DFT (r2SCAN) run on CaB6 (space group Pm-3m, no. 221) finished: net moment = 0.0 μB per atom
DFT (r2SCAN) run on HfTa2Bi (space group Cmcm), (010) surface finished: surface energy = 0.7 J/m²
hybrid DFT (HSE06) run on MgGa2Te4 (space group Pc, no. 7) finished: theoretical band gap = 2.1 eV
phonons alone in r2SCAN, at 300 K run on ScMg2AlB8 (space group P6/mmm, no. 191), spin-orbit: if heavy finished: phonon-limited resistivity at 300 K = 8.75 μΩ cm, mean free path of electrons at 300 K in r2SCAN, with any correction for spin-orbit coupling = 23.5 nm
Meep, on r2SCAN+rVV10 with the gap of HSE06 run on Hg3ZnAu8O16 (space group P-4m2, no. 115) finished: efficiency of a flat lens's zone at 633 nm = 59 %
r2SCAN+rVV10 run on (001)-oriented ZrAu3 surface (space group Pmmn, no. 59) finished: work function = 4.6 eV
hybrid DFT (HSE06) run on BeCdAs4 (space group Pc) finished: theoretical least direct gap = 1.78 eV
DFT (r2SCAN) run on NbMo2Ga (space group Fm-3m, no. 225) finished: bulk modulus = 209 GPa